gaseous Y(EtCp)2⁺, singlet, rearranged, cation of: bis(ethylcyclopentadienyl)yttrium by ωB97X-D3(BJ) => Y-C distance (min.) 2.513 Å
gaseous YCp3⁺, doublet, cation of: tris(cyclopentadienyl)yttrium by ωB97X-D3(BJ) => min. Y-C distance (centre to ligand) 2.622 Å, longest Y–C distance from the central atom to a ligand 2.647 Å, smallest Cp-Y-Cp angle 120 degrees, largest Cp-Y-Cp angle 121 degrees
gaseous YCp2(nPr) by PBE0-D3(BJ) => d_min(Y-C), central atom to ligand 2.359 Å, longest yttrium-carbon distance from centre to ligand 2.635 Å, IAO partial charge of the central Y atom 1.20 e, Bader partial charge on the Y centre 1.92 e
gaseous YCp2(NiPr2) by PBE0-D3(BJ) => d_min(Y-C), central atom to ligand 2.647 Å, longest yttrium-carbon distance from centre to ligand 2.674 Å, r(Y-N) between the central atom and the ligand 2.183 Å, IAO partial charge of the central Y atom 1.24 e, Bader partial charge on the Y centre 2.01 e
gaseous YCp2(OEt) by PBE0-D3(BJ) => d_min(Y-C), central atom to ligand 2.635 Å, longest yttrium-carbon distance from centre to ligand 2.666 Å, r(Y-O) between the central atom and the ligand 2.015 Å, IAO partial charge of the central Y atom 1.30 e, Bader partial charge on the Y centre 2.04 e